DFT results

Q: What does rev-vdW-DF2 give for carbon ditelluride (CTe₂) (Ibam) (relaxed from C2/c) (remark: doubtful: it includes the strain energy of another functional's geometry)?
A: The energy relative to the Ibam structure is 2.610 meV/atom.